Calculated properties

compound	symmetry	system	theory	remark	result
interstitial H near the interface of GeO2 on Ge(001)	-	5.0 Å into the amorphous GeO2 from interface 1, bonded to 1 O at charge +1, bonded to 1 O at charge -1	HSE06	one site in one model; includes a wider rearrangement of the stack; the H stays a proton, with its electrons on the stack's own atoms; not converged with the cell's size; its depth differs with its charge; this method missed its lab check; includes rebonding	mass-weighted displacement ΔQ between the charge states (+1/-1) 15.5 amu^½ Å
initially bare TiN(100), after 2.8 exchanges per nm² of N for 3 Cl	-	one impact of a neutral 25 eV Ar atom, incident along the normal, aimed at a point 0.1 Å from the highest Ti atom, on a line that passes 0.10 Å from Ti at the top and 0.09 Å from N 1.9 Å below the top, slab at 0 K, at the moment of the greatest force on the projectile	RPBE on r2SCAN geometries	not checked against measurements; one trajectory, not a mean	potential energy (relative to the slab at rest and the projectile far away) 16.54 eV
acidic hydrolytic cleavage of the Ge-Ge linkage in the Ge cluster model Ge(GeH₃)₃-GeH₃ with aqueous H₃O⁺	-	direct mechanism with no adduct intermediate, 3 additional explicit waters, etchant concentration 1 mol/L	ωB97M-V/C-PCM//B3LYP-D4	this method missed its lab check; ωB97M-V's barriers for Ge and SiGe are far above those from measured etch rates	Gibbs energy barrier at 25 °C (largest rise from the reactants or any minimum reached first) 225.8 kJ/mol; log10 of the Eyring rate per bond in s⁻¹ (25 °C, 1 mol/L of etchant) -26.8
SiHF₂/Rh(100) adsorption system	-	-	rev-vdW-DF2	-	shortest bond from adsorbate Si to surface Rh 2.30 Å; F-Si bond length within the adsorbate 1.63 Å; Si-H bond length within the adsorbate 1.49 Å
Al3 Pd2	#164	isolated [10-10] wire in vacuum, 0.74 nm in diameter,, Al₁₂Pd₈ per period, 20 atoms in total	PBEsol on rescaled r2SCAN geometries	not checked against measurements; partly reconstructed from the ideal cut; a lower structure may have been missed	excess energy over the bulk crystal (0 K) 0.900 eV/atom; excess energy per nominal surface area (0 K) 1.70 J/m²
Si(100)-(2×1):Br with one Br per dimer Si atom	-	one impact of a neutral 50 eV Ar atom, θ_i = 0°, b = 0.93 Å from Br at +2.1 Å and 0.70 Å from Si at 0 Å relative to the top, T_slab = 0 K, depth positive below the host's top atom and negative above	r2SCAN molecular dynamics	one trajectory, not a mean	kinetic energy of the projectile (at 24.2 fs) 22.65 eV; kinetic energy of the projectile (at 30.1 fs) 27.79 eV; kinetic energy of the projectile (at 47.4 fs) 20.27 eV; kinetic energy of the projectile (at 105.5 fs) 0.54 eV; kinetic energy of the projectile (at 183.4 fs) 1.45 eV; kinetic energy of the projectile (at 255.1 fs) 1.63 eV
the reaction CH2N* → CH2* + N* on Mo/Si-terminated tetragonal MoSi2(110)	-	-	optB88-vdW//rev-vdW-DF2	not checked against measurements	reaction energy (each species adsorbed separately) -0.40 eV
Al1 N2 Ti1	#141	carbon at an interstitial site, secondary low-energy C kick-out site at N, 3 Al and 3 Ti nearest neighbours, off-site N relaxation, 0.04 Å from the nearest ideal N site	r²SCAN	rough, from a coarse k-mesh	relaxation volume 11.8 Å³
α-Ga2O3	R-3c	Zn on Ga's site, charge +1, 2 unpaired electrons, no free-carrier scattering, 1e20 defects/cm³, averaged over directions	HSE06 (partly with r2SCAN force constants) + T-matrix and Boltzmann transport	the same calculation in r2SCAN missed its lab check on dopants that give free carriers; leaves out scattering by the defect's spin or reorientation; the change in the bonds probably reaches beyond the atoms calculated	lattice thermal conductivity at 300 K (with only the defect's mass change) 14.7 W/(m K)
bare, unpassivated (10-10) AlN	-	N atom (bonded to 2 C and Hf) of adsorbed HfCp(NMe2)3 (with a ligand detached from its metal), surface coverage 0.59 nm⁻²	r2SCAN on r2SCAN+rVV10 geometries	partly dissociated, with a bond stretched by over 18%; at best metastable, as a reacted form is lower	Bader charge of N (ground state) -1.28 e; Bader charge of N (with the core hole, counting its charge) -1.20 e; adsorbate's gain of Bader electrons with the core hole (which overstates the charge transfer) 0.26
amorphous InZnO_x (In/Zn = 1/3)	-	O atom (bonded to 1 In and 3 Zn; 2.99 Å from the defect) at an O vacancy holding one H (charge -1; as H on metal; the missing O was bonded to 2 In and 2 Zn; nearest metals Zn at 2.1 Å, In at 2.2 Å, In at 2.3 Å, Zn at 2.8 Å and Zn at 3.0 Å)	r²SCAN	not checked against measurements; a learned potential made the glass; it may ionize in a larger cell; metals trap two of the electrons, and in HSE06 such forms are almost never as stable as charge +1; without the cell's charged background, about 0.2 eV higher per unit of positive charge; with the core hole its sign may differ	initial-state O 1s binding-energy shift (relative to its element's mean in the defect-free film) -0.14 eV; initial-state O 1s binding-energy shift (relative to the same atom without the defect) -0.15 eV
gaseous [TaCl5]2	-	name: tantalum pentachloride dimer	G0W0@ωB97X-D3(BJ)//ωB97X-D3(BJ)	not checked against measurements	binding energy of occupied level 13 (counted from the highest, with levels of like energy grouped) 15.2 eV; binding energy of occupied level 14 (counted from the highest, with levels of like energy grouped) 15.6 eV; binding energy of occupied level 15 (counted from the highest, with levels of like energy grouped) 24.8 eV; binding energy of occupied level 16 (counted from the highest, with levels of like energy grouped) 25.3 eV; binding energy of occupied level 17 (counted from the highest, with levels of like energy grouped) 25.7 eV; binding energy of occupied level 18 (counted from the highest, with levels of like energy grouped) 26.3 eV
amorphous GaZnO_x (Ga/Zn = 1/5)	-	Zn atom (with a share of the trapped electrons; neighbours O at 2.01, 2.08 and 2.25 Å; nearest metal Zn at 2.52 Å; 2.78 Å from the defect) at interstitial H (charge -1; as a hydroxyl; nearest metals Zn at 2.5 Å, Zn at 2.5 Å, Zn at 2.8 Å, Zn at 2.9 Å and Ga at 3.0 Å)	r²SCAN	a learned potential made the glass; metals trap two of the electrons, and in HSE06 such forms are almost never as stable as charge +1; includes a lasting rearrangement of the glass	gain of s electrons in the atom's sphere (relative to the same atom without the defect) 0.07
β-Si₃N₄(0001) with 6.0 NH₂/nm² and 6.0 NH/nm²	-	band of the antisymmetric N-H stretch of hydrogen-bonded NH2 bonded to Si (one mode per cell) at the reacting site before the step N-MoF5* + N2H4 → N-MoF4(NHNH2)* + HF (earlier: MoF6 binds at N-H and loses F as HF; one surface proton had also moved), simulation cell of 1.5 nm²	r2SCAN+rVV10	-	hydrogen-bond length from H to F or N 2.36 Å
zirconium nitride (ZrN)	#225	cleavage along the (110) plane, zirconium and nitrogen in the top layer of each fracture surface, split between planes spaced 1.62 Å apart	r²SCAN	r2SCAN probably overstates the clean faces' magnetism	traction (at a rigid opening of 0.15 Å) 21.4 GPa; traction (at a rigid opening of 0.3 Å) 33.6 GPa; traction (at a rigid opening of 0.45 Å) 39.3 GPa; traction (at a rigid opening of 0.6 Å) 40.6 GPa; traction (at a rigid opening of 0.8 Å) 38.2 GPa; traction (at a rigid opening of 1.05 Å) 31.9 GPa
amorphous GaZnO_x (Ga/Zn = 1/2)	-	Zn atom (bonded to 4 O; 3.37 Å from the defect) at an O vacancy (charge 0; the missing O was bonded to 1 Ga and 3 Zn; nearest metals Zn at 1.4 Å, Ga at 1.7 Å, Zn at 1.9 Å, Zn at 2.4 Å and Zn at 3.4 Å)	LAK on r2SCAN geometries	such values missed their lab check; a learned potential made the glass	quadrupole coupling C_Q of ⁶⁷Zn -13.6 MHz